[DFT-PBEsol] SrPt3Al2 [P6/mmm]: D(E) averaged from about 0.2 eV below to about 0.2 eV above E_F = 0.279 states/eV per atom, ħω_p (directional average) = 5.436 eV, Drude plasma energy ħω_p along the c axis = 8.265 eV, orientation-averaged ρλ product = 15.85 10⁻¹⁶ Ω m², basal-plane resistivity scaling figure of merit (ρ_0λ) = 35.67 10⁻¹⁶ Ω m², ρλ along the c-axis = 7.506 10⁻¹⁶ Ω m²
[hybrid DFT (HSE06)] ordered PbSi₀.₂₅Ge₀.₇₅ [P3m1], (10-10) plane strained biaxially by -1.5%: D(E) averaged from about 0.2 eV below to about 0.2 eV above E_F = 0.052 states/eV per atom, strain energy = 4.214 meV atom⁻¹, average in-plane stress (σ_xx + σ_yy)/2 (tensile > 0) = -1.490 GPa